Calculated properties

r2SCAN+rVV10 run on wurtzite AlN doped with 41.7% Cr on the cation sites, zero stress, single Al28Cr20N48 SQS, homogeneous polarization switching via the nonpolar h-BN-like phase (remark: an electronic state is unsure) finished: volume per cation site (at the transition state) = 20.63 Å³, c/a ratio (at the transition state) = 1.317
r2SCAN+rVV10 run on wurtzite AlN doped with 8.33% Sc on the cation sites, (0001) thin film under -1% biaxial strain, one quasirandom Al44Sc4N48 supercell finished: volume per cation site = 21.04 Å³, c/a ratio = 1.615, mean internal parameter u = 0.3809, mean in-plane stress (positive if tensile) = -4.6 GPa
r2SCAN+rVV10 run on wurtzite GaN doped with 66.7% Sc on the cation sites, 0 GPa, Sc32Ga16N48 quasirandom supercell, single configuration finished: volume per cation site = 25.29 Å³, c/a ratio = 1.306, mean internal parameter u = 0.4614
r2SCAN+rVV10 run on polar o-Hf0.5Zr0.5O2 with 18.8% of the cations replaced by In and 4.69% of the O sites left vacant as compensation, 0 GPa, Hf13Zr13In6O61 quasirandom supercell, single configuration (remark: the polar phase is strongly distorted; a more distorted form of the stress-free polar phase is lower) finished: volume per cation site = 33.68 Å³, mean polar displacement of the anions from their fluorite sites = 0.186 Å
r2SCAN+rVV10 run on wurtzite AlN with Zn on 4.17% of the cation sites and Hf on 4.17% of the cation sites, stress-free, one quasi-random Al44Zn2Hf2N48 cell, uniform polarization reversal through the layered hexagonal structure finished: volume per cation site (at the transition state) = 20.07 Å³, c/a ratio (at the transition state) = 1.298, calculated band gap (at the transition state) = 3.50 eV
r2SCAN+rVV10 run on polar o-ZrO2 with 3.12% of the cations replaced by Mg and 1.56% of the O sites left vacant as compensation, (001) film, equibiaxial strain 0%, one SQS realization (Zr31MgO63), lowest unconstrained path found for polarization switching in 32 f.u. finished: volume per cation site (at the transition state) = 33.89 Å³, calculated band gap (at the transition state) = 4.24 eV
r2SCAN+rVV10 run on polar orthorhombic (Pca21) Hf0.75Zr0.25O2 with uncompensated vacancies on 1.56% of the O sites, stress-free, one quasi-random Hf24Zr8O63 cell finished: volume per cation site = 33.24 Å³, mean polar displacement of the anions from their fluorite sites = 0.294 Å
r2SCAN+rVV10 run on tetragonal (P42/nmc) HfO2 with Al on 6.25% of the cation sites, compensating vacancies on 1.56% of the O sites and uncompensated vacancies on 1.56% of the O sites, stress-free, one quasi-random Hf30Al2O62 cell (remark: the tetragonal cell is distorted, and is tetragonal only on average) finished: volume per cation site = 32.77 Å³
r2SCAN+rVV10 run on Zn/Si co-substituted wurtzite AlN with cation-site fractions of 8.33% Zn and 8.33% Si, (0001) film, equibiaxial strain 0%, one SQS realization (Al40Zn4Si4N48), lowest unconstrained path found for polarization switching in 48 f.u. finished: volume per cation site (at the transition state) = 21.09 Å³, c/a ratio (at the transition state) = 1.634, calculated band gap (at the transition state) = 3.57 eV
r2SCAN+rVV10 run on zb-GaN:Mg,Hf with Mg on 8.33% and Hf on 8.33% of cation sites, 0 GPa, Ga40Mg4Hf4N48 quasirandom supercell, single configuration finished: volume per cation site = 23.44 Å³
r2SCAN+rVV10 run on Li/Si co-substituted wurtzite AlN with cation-site fractions of 8.33% Li and 16.7% Si, 0 GPa, Al36Si8Li4N48 quasirandom supercell, single configuration finished: volume per cation site = 20.35 Å³, c/a ratio = 1.605, mean internal parameter u = 0.3803
r2SCAN+rVV10 run on polar o-Hf0.5Zr0.5O2 with 6.25% of the cations replaced by Sc and 1.56% of the O sites left vacant as compensation, (111) thin film, in-plane biaxial strain -2%, one Hf15Zr15Sc2O63 quasirandom supercell, homogeneous ferroelectric switching along the polar/spacer layer-exchange path finished: volume per cation site (at the transition state) = 32.99 Å³, calculated band gap (at the transition state) = 4.25 eV
r2SCAN+rVV10 run on tetragonal (P42/nmc) phase of Hf0.5Zr0.5O2 doped with Lu on 6.25% of cation sites, with 1.56% of the O sites vacant for charge compensation, lattice-matched to the polar phase's (001) plane under 0% biaxial strain, own minimum-energy orientation, cation disorder from a single Hf15Zr15Lu2O63 SQS (remark: the tetragonal cell is distorted, and is tetragonal only on average) finished: volume per cation site = 33.75 Å³, mean in-plane stress (positive if tensile) = 1.2 GPa
r2SCAN+rVV10 run on Zn/Ti co-substituted wurtzite GaN with cation-site fractions of 4.17% Zn and 4.17% Ti, cell relaxed to zero stress, single Ga44Zn2Ti2N48 SQS, lowest-energy polarization inversion path found with no imposed uniformity, 48 f.u. finished: volume per cation site (at the transition state) = 23.28 Å³, c/a ratio (at the transition state) = 1.641, calculated band gap (at the transition state) = 2.13 eV
r2SCAN+rVV10 run on polar o-HfO2 with 3.12% of the cations replaced by Ca and 1.56% of the O sites left vacant as compensation, (111) thin film under +1% biaxial strain, one quasirandom Hf31CaO63 supercell finished: volume per cation site = 33.67 Å³, mean polar displacement of the anions from their fluorite sites = 0.268 Å, mean in-plane stress (positive if tensile) = 3.7 GPa
r2SCAN+rVV10 run on polar orthorhombic (Pca21) HfO2 with Gd on 3.12% of the cation sites and F on 1.56% of the anion sites, stress-free, one quasi-random Hf31GdO63F cell, uniform polarization reversal with oxygen crossing the cation planes, through Pbcm (remark: 4f levels left out) finished: volume per cation site (at the transition state) = 32.56 Å³, calculated band gap (at the transition state) = 4.86 eV
r2SCAN+rVV10 run on orthorhombic Pca2_1 HfO2:Y (6.25% of cation sites) with compensating vacancies on 1.56% and additional uncompensated vacancies on 1.56% of the O sites, 0 GPa, Hf30Y2O62 quasirandom supercell, single configuration finished: volume per cation site = 33.38 Å³, mean polar displacement of the anions from their fluorite sites = 0.276 Å
r2SCAN+rVV10 run on polar orthorhombic ZrO2 (space group Pca2_1) with 3.12% of the cations replaced by Zn and 3.12% by Mo, 0 GPa, Zr30ZnMoO64 quasirandom supercell, single configuration finished: volume per cation site = 33.79 Å³, mean polar displacement of the anions from their fluorite sites = 0.279 Å
r2SCAN+rVV10 run on wurtzite AlN doped with 8.33% Cr on the cation sites, 0 GPa, Al44Cr4N48 quasirandom supercell, single configuration finished: volume per cation site = 20.95 Å³, c/a ratio = 1.585, mean internal parameter u = 0.3844, net spin moment of the cell (from a start with parallel spins) = 12 μB
r2SCAN+rVV10 run on antipolar orthorhombic (Pbca) HfO2 with Be on 6.25% of the cation sites and compensating vacancies on 3.12% of the O sites, stress-free, one quasi-random Hf30Be2O62 cell finished: volume per cation site = 32.88 Å³
r2SCAN+rVV10 run on antipolar orthorhombic (Pbca) HfO2 with Al on 12.5% of the cation sites and compensating vacancies on 3.12% of the O sites, with the dopants clustered on neighbouring sites, unstrained Hf28Al4O62 supercell finished: volume per cation site = 31.97 Å³
r2SCAN+rVV10 run on polar o-Hf0.5Zr0.5O2 with 3.12% of the cations replaced by Ca and 1.56% of the O sites left vacant as compensation, (001) thin film, in-plane biaxial strain +2%, one Zr16Hf15CaO63 quasirandom supercell, homogeneous ferroelectric switching along the polar/spacer layer-exchange path finished: volume per cation site (at the transition state) = 34.82 Å³, calculated band gap (at the transition state) = 4.01 eV
r2SCAN+rVV10 run on cubic rocksalt (B1) AlN doped with silicon on 18.8% of the cation sites, charge-balanced by vacancies on 6.25% of the cation sites, 0 GPa, Al36Si9N48 quasirandom supercell, single configuration finished: volume per cation site = 16.06 Å³
r2SCAN+rVV10 run on tetragonal (P42/nmc) phase of Hf0.5Zr0.5O2 doped with Ga on 6.25% of cation sites, with 1.56% of the O sites vacant for charge compensation, lattice-matched to the polar phase's (111) plane under +1% biaxial strain, own minimum-energy orientation, cation disorder from a single Hf15Zr15Ga2O63 SQS (remark: the tetragonal cell is distorted, and is tetragonal only on average) finished: volume per cation site = 33.40 Å³, mean in-plane stress (positive if tensile) = 1.7 GPa